Task: estimate the rVV10 result for a two-dimensional crystal of FeWO4Cl (P4/nmm, tetragonal) (2 layers) (remark: not the ground state).
Answer: cleavage energy 0.51 J/m2

Q: What does HSE06 give for the neutral O self-interstitial (O_i) in K3BiO4 (P-1, triclinic) (32-atom cell)?
A: The largest shift of a host atom is 1.072 Å.

Q: What does r2SCAN give for a (110)-oriented surface of MgLa2Al (P4/mmm, tetragonal) (10.7 Å film)?
A: The surface energy is 0.86 J/m2.

Task: estimate the HSE06 result for Ag3Sn (I4/mmm, tetragonal).
Answer: density of states within about 0.4 eV of the Fermi level 0.241 states/eV per atom